Computed values

formula & symmetry & case & theory & result \\
\hline
orthorhombic GaAl$_2$N$_3$ & Immm, #71 & uniaxially strained by +1.6% along [100] & LDA & energy difference ΔE with respect to the unstrained lattice 3.321 meV/atom; longitudinal stress in uniaxial tension (+) or compression (−) 7.690 GPa \\
cubic Heusler Ni$_2$MnGa & - & (001) plane strained biaxially by +1% & PET-OMat-S (machine-learned potential) & energy difference ΔE with respect to the unstrained lattice -0.294 meV/atom; mean in-plane normal stress in the tension-positive convention -0.323 GPa \\
PbSi2C3 & P63mc & -1.5% biaxial strain in the (11-20) plane & PET-OMat-S (machine-learned potential) & energy difference ΔE with respect to the unstrained lattice 7.069 meV/atom; mean in-plane normal stress in the tension-positive convention -5.885 GPa \\
orthorhombic Zn$_7$S$_6$Se & Imm2, #44 & (001) plane strained biaxially by -1.5% & MACE-MPA-0 (machine-learned potential) & energy difference ΔE with respect to the unstrained lattice 2.270 meV/atom; mean in-plane normal stress in the tension-positive convention -1.188 GPa \\
orthorhombic BaPbZr$_2$O$_6$ & Amm2, #38 & under biaxial strain of +4.5% in the (001) plane, other dimensions fixed & GGA-PBEsol & energy difference ΔE with respect to the unstrained lattice 58.45 meV/atom; mean in-plane normal stress in the tension-positive convention 13.12 GPa \\
monoclinic TiMo & C2/m, #12 & uniaxially strained by +2.25% along [001] & PET-OMat-S (machine-learned potential) & energy difference ΔE with respect to the unstrained lattice 3.005 meV/atom; longitudinal stress in uniaxial tension (+) or compression (−) 2.669 GPa \\
ordered PtS$_{0.5}$Se$_{1.5}$ & - & isolated sheet, in-plane ε$_{xx}$ = ε$_{yy}$ = +1.2% & GGA-PBEsol & energy difference ΔE with respect to the unstrained lattice 3.263 meV/atom; mean in-plane 2D stress (positive = tensile) 1.153 N/m \\
hexagonal ordered Sr$_{0.5}$Ca$_{0.5}$Mg$_2$ & P6$_3$mc, #186 & (0001) plane strained biaxially by -3% & PET-OMat-S (machine-learned potential) & energy difference ΔE with respect to the unstrained lattice 10.63 meV/atom; mean in-plane normal stress in the tension-positive convention -2.106 GPa \\